Calculated properties

Within DFT-r2SCAN, the recoil ejection of H from the surface of β-Si3N4(0001) with 6.0 Si-H and 6.0 NH per nm² (kick along the outward normal to the H atom, which has 1 H-N bond to the surface and lies 0.37 Å below the highest atom, 1.50 nm² cell at 0 K) is found to have a pre-recoil H–N bond distance between the kicked species and the surface of 1.01 Å, a Bader effective charge of the struck hydrogen atom before momentum transfer of 0.42 e and an avg. Bader charge (bonded N neighbors, pre-kick) of -1.96 e.